First-principles data

When the reaction P-O + CH3OH → P-OCH3 + H-O of one molecule with one P-O bond in borophosphosilicate glass with a 3:2:14 molar ratio of boron to phosphorus to silicon (model composition Si28B6P4O75) (at one 1.57 Å bond picked for a low product, with the attacked P bonded to 4 O, and the leaving O to 1 P and 1 Si at an angle of 151° to the bond, at the transition state) is calculated with r2SCAN+rVV10 (remark: the glass is a bond-switching model; the highest of 2 saddles; the H passes by way of another atom; a higher saddle may lie on the way), the Bader atomic charge Q of the attacked phosphorus centre is 3.73 e, the AIM charge on the departing oxygen atom is -1.58 e, the Bader charge of the oxygen from the molecule is -1.21 e and the Bader charge on the transferred H atom is 0.63 e.

We ran r2SCAN+rVV10 on the reaction P=O + H2 → P(H)-OH of one molecule with one P=O bond in phosphosilicate glass with one P to eight Si (modelled as Si32P4O74) (at one 1.46 Å bond picked for a low transition state, with the attacked P bonded to 4 O, and the double bond's O to 1 P, at the transition state) (remark: the glass is a bond-switching model; other bonds change too; the highest of 2 saddles) and found that its Bader atomic charge Q of the attacked phosphorus centre is 3.68 e, its net Bader charge on the double-bond oxygen is -1.43 e, its net atomic charge of the molecule's attacking H from Bader analysis is -0.65 e and its Bader charge on the transferred H atom is 0.68 e.